bare W(110) surface, tetrakis(tert-butoxo)hafnium adsorbed on a full inhibitor layer of butanal (bound by butanal → C4H7O* + ½ H2; 4.0 per nm²), simulation cell cross-section 1.48 nm² / rev-vdW-DF2//r²SCAN+rVV10 (remark: not checked against measurements) / E_ads of the molecule (negative = bound) -0.60 eV
adsorbate-free TiN(100), reaction Si2H6 → SiH3* + SiH3* (dissociative adsorption), periodic surface cell, 1.16 nm² / r²SCAN+rVV10 / d(Si–Si) at the TS (bond cleaved) 2.67 Å / lower bound on the magnitude of the imaginary frequency at the transition state 196 cm⁻¹
Si2N2O on Si(001), N atom (bonded to 3 Si at 1.73 to 1.78 Å; 0.4 Å into the Si from the interface) in a stack / HSE06 ΔSCF (remark: atoms' shifts narrowly missed their lab check; one small model of the interface; includes this model's interface dipole) / ΔE_B(N 1s) referenced to the average line position inside the a-Si2N2O layer -0.51 eV
otherwise H-terminated 4H-SiC(000-1), reaction SiH3* → SiH2* + H* (decomposition of an adsorbed fragment; the group's H moves to a surface C atom that is two bonds from its site) at two neighbouring top atoms (C-SiH3 and bare C), periodic surface cell, 0.98 nm² / ωB97M-V//r²SCAN+rVV10 with a CCSD(T) cluster correction (remark: r2SCAN+rVV10 missed its lab check on barriers) / energy barrier 0.81 eV / activation energy of the reverse reaction 1.34 eV
SiO2(101) surface (α-cristobalite) bearing 4.9 OH/nm² as single silanols, reaction O-Hf(C5H5)(NMe2)2* + O3 → O-Hf(NMe2)2(C5H5O3)* (oxidant's insertion; following O-H* + HfCp(NMe2)3 → O-Hf(C5H5)(NMe2)2* + HNMe2; the grafted Hf is bonded to one O of the surface), periodic surface cell, 1.63 nm² / transition-state theory on r²SCAN+rVV10 (remark: not checked against measurements; a lower path may exist; a spin crossing wasn't calculated; an electron probably moves on adsorption; its electronic state is in doubt; one determinant describes ozone poorly; the surface has already gained unpaired spins) / log10 of the rate coefficient in s⁻¹ for crossing the barrier out of the adsorbed state at 100 °C 5.2 / log10 of the rate coefficient in s⁻¹ for crossing the barrier out of the adsorbed state at 200 °C 6.5 / log10 of the rate coefficient in s⁻¹ for crossing the barrier out of the adsorbed state at 300 °C 7.4 / log10 of the rate coefficient in s⁻¹ for crossing the barrier out of the adsorbed state at 400 °C 8.0
gaseous diborane (B2H6), B atom (bonded to 4 H and B; one of 2 alike), isolated molecule / r²SCAN ΔSCF on r²SCAN+rVV10 geometries / E_B(B 1s) (E_vac = 0, calibrated to one experimental line) 196.80 eV / ΔBE(B 1s) vs. gas-phase BCl3 (reference B bonded to 3 Cl) -3.18 eV / B 1s XPS shift due to initial-state effects, relative to B with 3 bonded Cl neighbors in BCl3 vapor -3.75 eV / B 1s final-state shift (screening part only) vs. B bonded to 3 Cl in BCl3(g) 0.57 eV
Al–Cl scission in adsorbed Al(CH3CH(CH2)CH3)2Cl yielding surface-bound Al(CH3CH(CH2)CH3)2 and Cl fragments on Al/Rh-terminated RhAl(110) / optB88-vdW//rev-vdW-DF2 (remark: this method puts whole depositions too far uphill; an adsorbate has partly split) / surface reaction energy ΔE, each adsorbate in its own cell -0.04 eV
F2 adsorbed on the bare a-InGaZnO4 surface (a = amorphous), adsorbed as the whole molecule, 0.86 per square nanometre / r²SCAN+rVV10 (remark: one small patch, and a learned potential made the glass; at best metastable, as a reacted form is lower in r2SCAN+rVV10) / shortest nonbonded distance from F of the adsorbed species to Ga of the substrate surface 2.54 Å / largest change in fluorine-fluorine bond length on adsorption 0.016 Å
gas-phase reaction AlMe2Cl(OH2) → AlMe2Cl + H2O / CCSD(T)//PBE0-D3(BJ) / bond dissociation enthalpy at 298 K 80.0 kJ/mol
Hf3Sb (space group I-4, #82), DFT-r2SCAN optimised crystal structure / r2SCAN / product of bulk resistivity and electron mean free path for current along a, with constant mean free path 62.1 ×10⁻¹⁶ Ω m² / (ρ₀λ)_c, constant mean free path 29.8 ×10⁻¹⁶ Ω m² / ρλ product (constant mean free path, from the direction-averaged conductivity) 45.6 ×10⁻¹⁶ Ω m²
amorphous In-Ga-Zn oxide (In:Ga:Zn = 2:3:1), O atom (bonded to 1 In, 1 Ga and 1 Zn; 2.59 Å from the defect) at interstitial H (charge -1; as H on metal; nearest metals Ga at 1.8 Å, In at 2.0 Å, Ga at 2.8 Å, Ga at 3.0 Å and Ga at 3.2 Å) / HSE06 on r²SCAN geometries (remark: such values missed their lab check; a learned potential made the glass; usually not the lowest form at this charge) / ¹⁷O quadrupole coupling constant (C_Q) 5.05 MHz
free pair of neutral krypton and indium atoms, lowest electronic state found, head-on collision, vs. center-of-mass energy / scalar-relativistic PBE0 (remark: not checked against measurements) / closest-approach distance at 1000 eV 0.676 Å / closest-approach distance at 3000 eV 0.4758 Å
(In, Li) co-doped anatase TiO2 (2 In_Ti + 2 Li_i in 8 f.u.), most stable configuration found, fully relaxed cell / r²SCAN+rVV10 (remark: this method missed its lab check; these methods wrongly put other TiO2 phases below rutile) / total-energy difference (this phase minus rutile) 68.3 meV per formula unit
non-crystalline In-Ga oxide of metal composition In:Ga = 3:1, O atom (bonded to 4 In; 3.18 Å from the defect) at an O vacancy (charge +2; the missing O was bonded to 4 In; nearest metals In at 2.3 Å, In at 2.3 Å, In at 2.5 Å, In at 3.0 Å and In at 3.2 Å) / LAK on r²SCAN geometries (remark: such values missed their lab check; a learned potential made the glass; includes a lasting rearrangement of the glass) / ¹⁷O quadrupole coupling constant (C_Q) 3.81 MHz
the aqueous cleavage of the Hf-O bond of Hf(OH)3-OY(OH)2(H2O) (a cluster model of doped or mixed HfO2) by HCl, 3 further explicit waters, etchant at 1 mol/L, its parts already together, a path on which the metal first binds the new group / r²SCAN-D4/SMD//B3LYP-D4 (remark: this method missed its lab check; the change with temperature is unreliable; the metal has fewer neighbors than in many solids, so may react far more easily than its film; the metal may hold too few waters; ωB97M-V's barriers on metals are below measured ones; forms with a further bridge, which can be much lower, were left out) / common logarithm of the transition-state theory (TST) rate per bond per second with 1 molar pre-associated etchant at 80 °C 2.7
β-gallium oxide (space group C2/m, #12), Sb-on-Ga substitution, octahedral Ga position, defect charge +2, N_defect = 1 x 10^20 cm^-3, carrier scattering of phonons omitted / PBEsol (partly with r²SCAN force constants) + T-matrix and Boltzmann transport (remark: the same calculation in r2SCAN missed its lab check on dopants that give free carriers; the defect's scattering is probably a little low; the longest shear waves are probably too slow) / average inverse relaxation time for phonon-defect scattering at 1 THz (force-constant change ΔK only) 0.12 ns⁻¹
wurtzite-structure ZnO (10-10) facet taken from the bare state to a surface loading of 8.9 H atoms per nm², 1.34 nm^2 surface supercell / rev-vdW-DF2//r²SCAN+rVV10 / vacuum level shift relative to the unmodified surface, referenced to the electrostatic potential deep in the slab 0.42 eV
amorphous mixed oxide of indium, gallium and zinc in the atomic proportions 1:3:6, Zn atom (bonded to 4 O; 3.72 Å from the defect) at interstitial H (charge -1; as H on metal; nearest metals Ga at 1.6 Å, Zn at 2.1 Å, In at 2.7 Å, Zn at 3.2 Å and Ga at 3.3 Å) / LAK on r²SCAN geometries (remark: such values missed their lab check; a learned potential made the glass; usually not the lowest form at this charge; includes a lasting rearrangement of the glass) / ⁶⁷Zn C_Q 43.4 MHz
bare Ru(0001) surface, HfCl4 adsorbed on a full inhibitor layer of thiophene (bound by thiophene → C4H4S*; 2.5 per nm²), simulation cell cross-section 1.57 nm² / transition-state theory on r²SCAN+rVV10 (remark: not checked against measurements; with estimated vibrations) / molecular desorption activation energy from the local Arrhenius slope at 250 °C 1.09 eV / log10 A (s⁻¹), molecular desorption, 250 °C 17.6 / decadic logarithm of the molecular desorption rate constant in s⁻¹ at 150 °C 4.6 / decadic logarithm of the molecular desorption rate constant in s⁻¹ at 250 °C 7.1 / decadic logarithm of the molecular desorption rate constant in s⁻¹ at 350 °C 8.8
vacant O site near the interface of the HfO2/SiO2 stack on the (001) face of Si, 0.3 Å into the Si from interface 1, the upper (001) face of Si against SiO2, total charge 0, reaction: Si-Si + NH3 → Si-NH2 + H-Si / HSE06 (remark: one path at one site in one model; not checked against measurements) / forward reaction barrier 3.88 eV / reverse reaction barrier 1.34 eV / energy of reaction (final minus initial state) 2.53 eV
bare Pt(111), reaction Si(nPr)(OMe)3 → C6H15O3Si* + H* (by C-H scission; Si(nPr)(OMe)3 = trimethoxy(propyl)silane), 1.07 nm² cell, gas at 10 Pa / transition-state theory on r²SCAN+rVV10 (remark: this method missed its lab check on sticking probabilities; its electronic state is in doubt; with estimated vibrations) / Arrhenius activation energy of the reaction from the adsorbed state at 250 °C 0.62 eV / log10(A / s⁻¹) for the reaction from the adsorbed state at 250 °C 12.7 / log10 of the first-order rate constant for reaction of the adsorbed species, in s⁻¹, at 250 °C 6.7 / log10 of the rate constant of the reverse reaction in s⁻¹ at 250 °C 5.2 / decadic logarithm of the reaction probability per incident molecule at 250 °C -0.1
free pair of neutral beryllium and tellurium atoms, lowest-lying state found, taken as positive with the positive pole at Te / scalar-relativistic r²SCAN / dipole moment function μ(R) at R = 0.9 Å 0.98 D / dipole moment function μ(R) at R = 1 Å 0.64 D / dipole moment function μ(R) at R = 1.1 Å -0.01 D / dipole moment function μ(R) at R = 1.2 Å -0.85 D / dipole moment function μ(R) at R = 1.3 Å -1.66 D / dipole moment function μ(R) at R = 1.4 Å -2.33 D
rearranged NH2- and NH-terminated amorphous Si3N4 surface in which 1.7 NH2 groups per nm² have been replaced by chlorine, reaction NH2(surface) + HCl(g) → Cl(surface) + NH3(g), 1.16 nm^2 surface supercell / HSE06//r²SCAN+rVV10 (remark: not checked against measurements; its edge-sharing tetrahedra may be unusually reactive; one patch of a glass that a learned potential made) / integral reaction energy at this coverage, averaged from zero coverage -0.48 eV / incremental reaction energy, averaged from 0.9 per nm² up to this coverage -0.39 eV
t-phase (P42/nmc) ZrO2 with La and Ga dopants on 3.12% and 3.12% of the cation sites and compensating vacancies on 1.56% of the O sublattice, stress-free, Zr30LaGaO63 SQS supercell, one configuration / r²SCAN+rVV10 / mean Bader net atomic charge on lanthanum 2.15 e / mean Bader net atomic charge on zirconium 2.69 e / mean Bader net atomic charge on gallium 1.99 e / mean Bader net atomic charge on oxygen -1.35 e